crystal; space group; theory; bulk modulus K [GPa]
Sn5Si3 (tin silicide); #115; MACE-MPA-0 (machine-learned potential); 53